Simulation summary

crystal & case & functional & remark & thermodynamic transition level ε(+2/0) relative to the valence band maximum of amorphous InGaZnO₄ [eV] \\
\hline
oxygen vacancy near the a-Al₂O₃/a-InGaZnO₄ interface & z = 6.6 Å into a-InGaZnO₄ (z = 0 at interface 2), bonding neighbors: 2 Ga, 1 In, 1 Zn & TASK & one site in one model; the glass itself may hold the carrier; includes a wider rearrangement of the stack; not converged with the cell's size; a lower structure may be missing; the same calculation in HSE06 missed its lab check & 1.94 \\